Within hybrid DFT (HSE06), hexagonal PtRh2Ru7 (space group P-6m2, hexagonal) is found to have a formation energy per atom of 0.01 eV per atom.
tetragonal Ru8V5TaSc2 (space group I4/mmm, tetragonal) was studied in DFT (PBEsol), where its formation energy per atom equals -0.33 eV per atom.
Within SevenNet-0 (machine-learned potential), rhombohedral RhTi2C (space group R-3m, rhombohedral) is found to have a formation energy per atom of -0.81 eV per atom.
hexagonal Ag3CuPd6Sr2 (space group P-6m2, hexagonal) was studied in MACE-MPA-0 (machine-learned potential), where its formation energy per atom equals -0.35 eV per atom.
Cu2SiS3 (space group Cmc21) was studied in hybrid DFT (HSE06), where its formation energy per atom equals -0.58 eV per atom.
monoclinic In2Se3S2 (space group Cm, monoclinic) was studied in r2SCAN+D4 (remark: doubtful: it includes the strain energy of another functional's geometry), where its formation energy per atom equals -0.38 eV per atom.
Within r2SCAN+rVV10, monoclinic Ni3Sb2As2 (space group P2_1/c, monoclinic) is found to have a formation energy per atom of -0.22 eV per atom.
Within PET-OMAD-S (machine-learned potential), orthorhombic CuRhCa3 (space group Pmmn, orthorhombic) is found to have a formation energy per atom of -0.20 eV per atom.
Within DFT (r2SCAN), rhombohedral Pt2Nb3Zr3 (space group R32, rhombohedral) is found to have a formation energy per atom of -0.55 eV per atom.
hexagonal Na3Ba3PBi2 (space group P-62m, hexagonal) was studied in DFT (r2SCAN), where its formation energy per atom equals -0.94 eV per atom.
monoclinic Cd3S2Se (space group C2/c, monoclinic) was studied in WC (remark: doubtful: it includes the strain energy of another functional's geometry), where its formation energy per atom equals -0.52 eV per atom.
monoclinic Ir4Ag2Ni (space group Cm, monoclinic) was studied in DFT (PBEsol), where its formation energy per atom equals 0.39 eV per atom.